Simulation summary

NiAl(110)/FE-ZrO$_2$(001) (Pca2_1)/NiAl(110) junction at zero bias (short circuit), 8 cation layers thick, CsCl-type NiAl strained to match the film, abrupt interfaces, single domain, polarization referenced to cubic fluorite
functional: RPBE on r2SCAN+rVV10 geometries
remark: the same calculation in r2SCAN+rVV10 missed its lab check; the electrode is strained by up to 7.8%; an electrode reconstructed; includes any change in the interface's bonding
change in the electron barrier on polarization switching (pointing away from the electrode minus toward it): 0.19 eV

α-cristobalite SiO$_2$(101) with a surface NH$_2$ density of 4.9 nm⁻², etch step (*O)SiF3 + HF(g) + HF(g) → *OH + HF(g) + SiF4(g) (HF breaking the last Si-O back bond, with a second HF as the proton's relay; once the site has reacted with 2 HF), lateral cell size: 1.63 nm²
functional: RPBE//r2SCAN+rVV10
remark: not checked against measurements; a proton is already shared or passed in the adsorbed state; other bonds change too; the surface is metastable, as it has a lower form
co-adsorption energy of both molecules before reaction (negative if bound): -0.69 eV

a shorted capacitor of wurtzite Al0.67Sc0.33N (0001) between Ti-ended TiN(111) electrodes, 8 cation planes thick, ordered alloy with zigzag chains of the rarer cation, rock-salt TiN strained to fit the film, single domain, with Si in place of all the outermost cations at its top interface, polarized toward the top interface
functional: LDA on r2SCAN+rVV10 geometries
remark: not checked against measurements; the electrode is strained by up to 5.6%
out-of-plane electric field in the film (negative if it opposes the polarization): 6.2 MV/cm

NbB2 [P6/mmm], H migration by the interstitial mechanism, at the highest saddle for diffusion in three dimensions, H next to 2 B
functional: r2SCAN
remark: the real crystal is probably full of vacancies, unlike this ideal one
shortest H-B distance: 1.29 Å
distance of H from the nearest ideal B site: 1.17 Å
length of H's hop: 1.32 Å

decomposition of Al(C$_2$H$_5$)$_3$* to Al(C$_2$H$_5$)$_2$* + C$_2$H$_5$* on acac-covered Al/Sc-terminated Al$_3$Sc(111) at 2.5 acac/nm², 2.03 nm² cell, acac: acetylacetonate
functional: harmonic transition-state theory on RPBE//rev-vdW-DF2
remark: the layer rearranges into a higher form than its reference, and a lower one may exist; any barrier to entering the layer is left out; may be too fast, as any rise to the separated fragments isn't counted
log10 of the reaction probability per collision from the gas (300 °C, if the layer doesn't block it): -25.6

clean m-HfO$_2$(001), etch step CH2F2(g) → CH2F (on 1 Hf and 1 O) + F (on 2 Hf), with the surface's Hf-O parted (CH2F2 breaking its C-F bond), in-plane supercell area: 1.06 nm2
functional: RPBE//r2SCAN+rVV10
remark: not checked against measurements; the surface is metastable, as it has a lower form
adsorption energy before reaction (negative if bound): 0.01 eV
reaction energy (from the separated reactants to the product): -2.17 eV

non-crystalline In-Ga oxide of metal composition In:Ga = 2:1, Ga atom (bonded to 4 O; 3.84 Å from the defect) at an O vacancy holding one H (charge -1; as H on metal; the missing O was bonded to 1 In and 2 Ga; nearest metals Ga at 1.7 Å, Ga at 1.9 Å, In at 1.9 Å, In at 3.2 Å and In at 3.3 Å)
functional: HSE06 on r2SCAN geometries
remark: such values missed their lab check; a learned potential made the glass; it may ionize in a larger cell; metals trap two of the electrons, and in HSE06 such forms are almost never as stable as charge +1
quadrupole coupling C_Q of ⁷¹Ga: 31.7 MHz

amorphous In-Ga oxide (In:Ga = 1:5), O atom (bonded to 3 Ga at 1.83 to 2.12 Å), defect-free, quenched sample 3
functional: HSE06 on r2SCAN geometries
remark: such values missed their lab check; a learned potential made the glass
quadrupole coupling C_Q of ¹⁷O: 4.79 MHz

amorphous In-Ga-Zn oxide (In:Ga:Zn = 5:1:6), O atom (neighbours Zn at 1.94 Å (which has 3 O), Zn at 1.97 Å (4 O), Zn at 1.99 Å (3 O), Zn at 2.03 Å (4 O); 2.61 Å from the defect) at an O vacancy (charge 0; the missing O was bonded to 2 In and 2 Zn; nearest metals In at 1.7 Å, Zn at 1.7 Å, In at 2.4 Å, Zn at 2.7 Å and Zn at 3.1 Å)
functional: r2SCAN with a full core hole
remark: such values missed their lab check; a learned potential made the glass
shift of the onset of the O K-edge absorption (relative to the same atom without the defect): -0.23 eV
shift of the centroid of the O K-edge absorption (relative to the same atom without the defect): -0.12 eV

non-crystalline Ga-Zn oxide of metal composition Ga:Zn = 5:1, O atom (bonded to 2 Ga and 1 Zn; 3.32 Å from the defect) at interstitial H (charge +1; as a hydroxyl; nearest metals Ga at 2.3 Å, Ga at 2.4 Å, Ga at 2.5 Å, Ga at 2.6 Å and Ga at 3.4 Å)
functional: r2SCAN
remark: not checked against measurements; a learned potential made the glass; includes a lasting rearrangement of the glass; without the cell's charged background, about 0.2 eV higher per unit of positive charge; with the core hole its sign may differ
initial-state O 1s binding-energy shift (relative to its element's mean in the defect-free film): -0.48 eV
initial-state O 1s binding-energy shift (relative to the same atom without the defect): -0.13 eV

H-covered Ru(0001) (θ = 1 ML, fcc sites), N atom (in C8H22N2Si; bonded to H, C and Si) of reacted SiH2(NHtBu)2 (turned into C8H23N2Si (with H from the slab, on Ru)), surface coverage 0.63 nm⁻²
functional: RPBE ΔSCF on r2SCAN+rVV10 geometries
remark: its lab check passed, but had no case like this; other products may be lower
core-level N 1s binding energy (from the Fermi level, calibrated to one measured line): 398.50 eV

homogeneous gas-phase protolytic reaction between HfCl$_4$ and CH$_3$SH producing Hf(CH$_3$S)Cl$_3$ and HCl
functional: CCSD(T)//ωB97X-D3(BJ)
remark: the same calculation in ωB97M-V missed its lab check on activation energies; the saddle lies below the separated products; its basis overbinds saddles with such heavy atoms, so the barrier is probably too low
activation enthalpy at 298 K (from separated reactants, singlet path): 59.6 kJ/mol

β-Si3N4(0001) with 6.0 NH2 and 6.0 NH per nm², loss peak (mostly the bend of NH bonded to two Si) in the infrared difference spectrum (after less before, reacting groups only, field normal to the surface, 20 cm-1 line width) of the step N-H* + SiCl4 → N-SiCl3* + HCl, 1.5 nm² cell
functional: r2SCAN+rVV10
remark: not checked against measurements; the product may have lower forms
infrared intensity lost (per cell, as that of one line of the same height): 20 km/mol

amorphous multicomponent oxide with In, Ga and Zn cations in a mole ratio of 3:1:1, In atom (neighbours O at 2.13, 2.13, 2.20, 2.30 and 2.40 Å; H at 1.86 Å; nearest metal Ga at 2.93 Å; 1.86 Å from the defect) at an O vacancy with one H 2.8 Å away (charge -1; as H on metal; the missing O was bonded to 3 In; the metals nearest to the vacant site are In at 1.6 Å, In at 1.8 Å, In at 2.3 Å, In at 3.2 Å and Ga at 3.6 Å)
functional: r2SCAN
remark: such values missed their lab check, which had only other elements; a learned potential made the glass; it may ionize in a larger cell; metals trap two of the electrons, and in HSE06 such forms are almost never as stable as charge +1
quadrupole coupling C_Q of ¹¹⁵In: 235 MHz
field-gradient asymmetry η: 0.86

CHCOH* → CHCO* + H* on Rh(100)
functional: harmonic transition-state theory on rev-vdW-DF2
remark: this method missed its lab check on barriers
log10 of the forward rate constant in s⁻¹ (200 °C): 4.2
log10 of the forward rate constant in s⁻¹ (300 °C): 5.8
log10 of the forward rate constant in s⁻¹ (400 °C): 7.0
log10 of the backward rate constant in s⁻¹ (300 °C, per site at unit coverages): 4.9
log10 of the reaction probability per collision from the gas (300 °C): 0.0

non-crystalline Si$_2$N$_2$O with functional groups at areal densities of 1.7 nm⁻² (NH$_2$), 3.4 nm⁻² (OH) and 3.4 nm⁻² (NH), etch step (*N)(*O)2Si(NH2) + HF(g) + NH3(g) → (*N)(*O)SiF(NH2) + *OH + NH3(g) (HF breaking the Si-O back bond, with NH3 as the proton's relay), central Si with r(Si–O) = 1.63, 1.64 Å and r(Si–N) = 1.71, 1.72 Å before reaction, scissile bond 1.63 Å, A$_{cell}$ = 1.18 nm²
functional: r2SCAN+rVV10
remark: this method missed its lab check on barriers; a higher saddle may lie on the way; its edge-sharing tetrahedra may be unusually reactive; one patch of a glass that a learned potential made; one site of one small amorphous model; the saddle covers only a later part of the step; the surface is metastable, as it has a lower form
transition-state energy (relative to the separated reactants): -0.63 eV

a-InGaZnO$_4$ (cooling rate 3 K/ps), O atom (bonded to 1 In, 2 Ga and 1 Zn at 1.92 to 2.28 Å), quenched structure 6, no defects
functional: r2SCAN
remark: such values missed their lab check; a learned potential made the glass
quadrupole coupling C_Q of ¹⁷O: 2.71 MHz
field-gradient asymmetry η: 0.12

amorphous Ta$_2$O$_5$ network, reaction Ta-O + H2S → Ta-SH + H-O of one molecule with one Ta-O bond, attack on the Ta of an TaO5 unit at one 2.01 Å bond chosen for a low saddle point, leaving O shared by 3 Ta at 100° and 141° to that bond
functional: transition-state theory on r2SCAN+rVV10
remark: not checked against measurements; a learned potential made the glass; the search is unsure in glasses with a metal; rough, as the saddle's unstable mode wasn't resolved; the attacked bond doesn't fully break; the product is barely a minimum; no tunnelling or back reaction
log10 of the rate constant in s⁻¹ (once the molecule is beside the bond, 400 °C): 7.2
log10 of the rate per bond in s⁻¹ (in equilibrium with the gas at 1 bar, 400 °C): -1.5
log10 of the rate constant in s⁻¹ (once the molecule is beside the bond, 900 °C): 9.5
log10 of the rate per bond in s⁻¹ (in equilibrium with the gas at 1 bar, 900 °C): 1.1

non-crystalline Ga-Zn oxide of metal composition Ga:Zn = 1:2, O atom (bonded to 2 Ga and 1 Zn at 1.84 to 1.95 Å), quenched structure 7, no defects
functional: HSE06 on r2SCAN geometries
remark: such values missed their lab check; a learned potential made the glass
quadrupole coupling C_Q of ¹⁷O: 4.66 MHz

transition state of the gas-phase protolysis MoHCp2F + HF → MoCp2F2 + H2, reaction path with 2S+1 = 1
functional: ωB97X-D3(BJ)
H-H distance (forming bond): 0.81 Å
H-H Mayer bond order (forming bond): 0.74

amorphous multicomponent oxide with In, Ga and Zn cations in a mole ratio of 2:3:1, O atom (bonded to 3 In and 1 Zn; 2.58 Å from the defect) at an O vacancy (charge +2; the missing O was bonded to 2 In, 1 Ga and 1 Zn; nearest metals In at 2.3 Å, In at 2.6 Å, Zn at 2.7 Å, Ga at 2.7 Å and In at 3.4 Å)
functional: r2SCAN
remark: not checked against measurements; a learned potential made the glass; without the cell's charged background, about 0.2 eV higher per unit of positive charge; with the core hole its sign may differ
initial-state O 1s binding-energy shift (relative to its element's mean in the defect-free film): 0.59 eV
initial-state O 1s binding-energy shift (relative to the same atom without the defect): 0.33 eV

monoclinic ZrO$_2$ [P2$_1$/c], interstitial N atom ($\mathrm{N_{i}}$), overall spin moment 1 μB when the defect charge is +4, 0 μB when it is +3, metastable arrangement when it is +3
functional: HISS
remark: one charge is never the lowest (negative U); this method missed its lab check
transition level above valence band (+4/+3): 1.32 eV
transition level below conduction band (+4/+3): 4.81 eV

perovskite SrTiO3 with 2 Pb for Sr in 8 formula units, one quasi-random cell, stress-free
functional: LDA
remark: not checked against measurements
energy relative to 0.75 perovskite SrTiO3 + 0.25 perovskite PbTiO3: 12.0 meV per formula unit

Ni$_2$Si [Pnma], Sc diffusion by exchange with a vacancy, Ni-substitutional, in a pair with V_Ni, axes chosen so that c > a > b
functional: RPBE on r2SCAN geometries
remark: the same calculation in r2SCAN missed its lab check
activation energy of diffusion at a fixed vacancy concentration: 1.41 eV

short-circuited Pt(111)/wurtzite AlN(0001)/Pt(111) capacitor, 8 cation planes thick, fcc Pt strained to fit the film, single domain, with 1/3 F added for each outermost cation at its top interface, at the top electrode
functional: r2SCAN+rVV10
remark: this method missed its lab check; an electrode reconstructed; an interface reacted; includes any change in the interface's bonding
change in the electron barrier on polarization switching (pointing away from the electrode minus toward it): 0.20 eV
effective screening length: 0.007 Å

magnesium at the (110) twist boundary (Σ3) of bcc molybdenum, dopant on Mo site, 1.19 dopant atoms/nm²
functional: LAK + Landauer transport
remark: the same calculation in r2SCAN missed its lab check on pure metals' clean boundaries; the solute hardly binds there; the solute's site lies off the boundary plane; may not be converged
specific resistance added to the clean boundary's: 0.142 fΩ m²
specific resistance: 0.934 fΩ m²
mean electron reflection probability: 50.9 %
Landauer conductance per area: 0.5456 ×10¹⁵ S/m²

clean Co(0001), surface Co atom (bonded to 9 Co, and to F of the adsorbate; 0.2 Å above the adsorbate-free surface's top heavy atom; one of 2 alike) beside intact adsorbed HfF4, surface coverage 1.19 nm⁻²
functional: r2SCAN+rVV10
shortest bond length Co-Co: 2.45 Å
longest bond length Co-Co: 2.52 Å
bond length Co-F (to the adsorbate): 2.09 Å

gas-phase dissociative ionization e⁻ + Zr(vinyl)(NMe2)3 → Zr(vinyl)(NMe2)2⁺ + NMe2 + 2 e⁻
functional: B2GP-PLYP-D3(BJ)//ωB97X-D3(BJ)
remark: not checked against measurements
thermochemical threshold energy at 0 K: 9.17 eV

bare (010)-oriented β-Ga$_2$O$_3$ surface, N atom (bonded to 2 C and Si, and to Ga of the surface) of intact adsorbed SiMe3(NMe2), surface coverage 0.73 nm⁻²
functional: r2SCAN ΔSCF on r2SCAN+rVV10 geometries
remark: not checked against measurements; the surface is metastable, as it has a lower form
core-level N 1s binding-energy shift (relative to N bonded to 2 C and Si in gaseous SiMe3(NMe2)): 1.86 eV
initial-state part of the N 1s shift (relative to N bonded to 2 C and Si in gaseous SiMe3(NMe2)): 3.35 eV
final-state (screening) part of the N 1s shift (relative to N bonded to 2 C and Si in gaseous SiMe3(NMe2)): -1.49 eV

amorphous In-Zn oxide (In:Zn = 1:1), O atom (bonded to 1 In and 3 Zn; 3.91 Å from the defect) at an O vacancy holding two H (charge +2; as one H on metal and a hydroxyl; the missing O was bonded to 3 In and 1 Zn; nearest metals Zn at 1.8 Å, In at 2.2 Å, In at 2.3 Å, In at 2.8 Å and In at 3.0 Å)
functional: HSE06 on r2SCAN geometries
remark: such values missed their lab check; a learned potential made the glass
quadrupole coupling C_Q of ¹⁷O: -2.90 MHz

amorphous HfO2 on monolayer WSe2, W atom (bonded to 1 H at 1.86 Å and 5 Se at 2.50 to 2.53 Å; bonded to the added H; 3.1 Å into the monolayer WSe2 from the other interface) at a Se vacancy with added 2 H (charge -1; spin moment 1 μB; 2.0 Å into the monolayer WSe2 from the interface) in a stack
functional: HSE06 on HSE06+D3(BJ) geometries
remark: one small model of the interface
intrinsic-atomic-orbital (IAO) charge of W (ground state): 0.33 e

initially bare Au(111), after adsorbing 20.6 Cl per nm², 0.87 nm² cell
functional: r2SCAN+rVV10
remark: a lower structure may exist; a rebuilt layer, which a real surface needn't reach
mean Bader charge before the modification (lifted surface Au bonded to 4 Cl of the added atoms): -0.03 e
mean Bader charge after the modification (lifted surface Au bonded to 4 Cl of the added atoms): 0.84 e